DFT results

r2SCAN+rVV10 run on Pd8Ge (space group I4/mmm) finished: V/N = 15 A^3/atom
r2SCAN+rVV10 run on CaMg2P2 (space group P-3m1) finished: density = 2.35 g/cm³, energy relative to the most stable decomposition products = -114 meV per atom, energy of cohesion = 3.74 eV atom⁻¹
hybrid DFT (HSE06) run on Li2ZnF4 (space group C2/m) finished: calculated minimum direct band gap = 7.68 eV
r2SCAN+U+rVV10 run on ZnMnCl4 (space group R-3m) finished: net magnetic moment μ = 0.0 μ_B/atom
Meep, on r2SCAN run on MnFe5 (space group Amm2) finished: dense L/S contrast of the mask = 94.5 %, reticle-induced offset in best focus between two pitches = 13.4 nm
hybrid DFT (HSE06) run on Ni2V4O9 (space group Cc) finished: calculated minimum direct band gap = 1.20 eV
r2SCAN+rVV10 run on SmCo2B2 (space group I4/mmm) finished: bulk modulus K = 158 GPa
r2SCAN, for one domain at 0 K run on CuZn2AlS4 (space group I-42m) finished: magnitude of d33 along [001] = 0.0 pC/N
an optimally tuned hybrid with spin-orbit coupling run on Bi2TiO5 (space group Cmc2_1) finished: calculated band gap = 4.0 eV
DFT (r2SCAN) run on Ga2Si2O7 (space group C2/c), temperature: 300, grain: 50 finished: directionally averaged lattice thermal conductivity κl at 300 K for a monoisotopic composition (Peierls–Boltzmann equation, r2SCAN) = 12.87 W/(m·K), 4ph scattering rate Γ_4ph normalised by the total rate for heat-carrying modes at 300 K (BTE with r2SCAN force constants) = 7.3 %, phonon MFP at 50% of cumulative κL at 300 K from the Boltzmann transport equation with r2SCAN = 113.0 nm, proportion of κ_lat remaining with grain-boundary scattering in 50 nm grains at 300 K (r²SCAN meta-GGA) = 39 %
DFT (r2SCAN) run on Ti2P (space group P-62m) finished: net magnetic moment μ = 0.0 μ_B/atom
DFT (r2SCAN) run on Hf2ZrGe2 (space group P4/mbm), (210) surface finished: specific surface energy = 2.1 J m⁻²
r2SCAN with the coupling to phonons run on Nb7Rh (space group R-3m) finished: γ (r2SCAN, with SOC correction if any) = 19.84 mJ/(mol K²)
r2SCAN with independent particles and G0W0's gap, at 193 nm run on Lu3Al5O12 (LuAG) (space group Ia-3d), gap: G0W0, wavelength: 193, thickness: 500 finished: refractive index n at 193 nm (below the direct band gap) = 1.92, birefringence Δn at 193 nm for a photon energy below the direct gap = 0.000
DFT (r2SCAN) run on YMg2In3 (space group Cmmm), (100) surface finished: specific surface energy = 0.8 J m⁻²
strained cells' stresses (r2SCAN+rVV10) run on AgMg2GaSe4 (space group I-42m) finished: AMSET input longitudinal modulus = 78 GPa
a fit to the RPA's screening (on r2SCAN's bands) run on LiSrAs (space group Pnma) finished: inverse screening length = 1.17 Å⁻¹
DFT (r2SCAN) run on Y2PS (space group R-3m) finished: enthalpy of formation = -2.2 eV atom⁻¹
Boltzmann equation in r2SCAN+U run on FeAs2O6 (space group P-31m) finished: relative contribution of phonon coherences to the lattice thermal conductivity at 300 K (BTE, r2SCAN+U) = 1.43 %, r2SCAN+U BTE mode-averaged phonon linewidth normalized by frequency at 300 K = 0.94 %
DFT (r2SCAN) run on La6ZnSi2 (space group Ama2) finished: V/N = 29 A^3/atom
an optimally tuned hybrid (PBE-based) run on CsSrP (space group P4/nmm) finished: tuned short-range exact-exchange mixing parameter = 24.7 %, quadratic spread of the Wannier function used to tune the functional = 4.36 Å²
DFT (r2SCAN) run on BaLa2O4 (space group Pnma) finished: κph,a (300 K, r2SCAN BTE) = 1.50 W/(m·K), lattice thermal cond. κ_latt ∥ b (T = 300 K, r2SCAN, Boltzmann eq.) = 2.73 W/(m·K), c-axis lattice thermal conductivity at 300 K from the Boltzmann transport equation with r2SCAN = 1.34 W/(m·K), phonon MFP at 50% of cumulative κL at 300 K from the Boltzmann transport equation with r2SCAN = 12.5 nm, directionally averaged lattice thermal conductivity κl at 300 K for a monoisotopic composition (Peierls–Boltzmann equation, r2SCAN) = 1.86 W/(m·K), 4ph scattering rate Γ_4ph normalised by the total rate for heat-carrying modes at 300 K (BTE with r2SCAN force constants) = 17.5 %
hybrid DFT (HSE06) run on Rb2GeSe3 (space group C2/m) finished: calculated band gap = 2.5 eV
DFT (r2SCAN) run on Fe4Zn (space group R-3m), (0001) surface finished: specific surface energy = 2.2 J m⁻²
G₀W₀@r2SCAN (with r2SCAN's spin-orbit coupling added) run on ordered Ga0.25Al0.75N (space group Pmn2_1) finished: calculated Eg^dir (G0W0+SOC) = 5.59 eV, calculated G0W0+SOC direct–fundamental gap difference = 0.00 eV
DFT (r2SCAN) run on orthorhombic praseodymium scandate, (140) surface finished: specific surface energy = 1.5 J m⁻²
the bands' velocities (r2SCAN, with PBEsol's spin-orbit correction) run on TaRhGa (space group Pnma), spin-orbit: if heavy finished: Drude plasma energy at the r2SCAN level, with any correction for the spin-orbit interaction = 2.91 eV
DFT (r2SCAN) run on Pt5B2 (space group C2/c), (311) surface finished: specific surface energy = 1.5 J m⁻²
DFT (r2SCAN) run on In6TeO12 (space group R-3) finished: density = 7.16 g/cm³, energy relative to the most stable decomposition products = 4 meV per atom, energy of cohesion = 4.39 eV atom⁻¹
DFT-PBEsol run on Al5Se8 (space group F-43m) finished: V/N = 21 A^3/atom
DFT (r2SCAN) run on MgInF5 (space group C2/c), (010) surface finished: ionization energy = 9.1 eV
DFT (r2SCAN) run on CuHgS2 (space group I-42d) finished: calculated band gap = 0.0 eV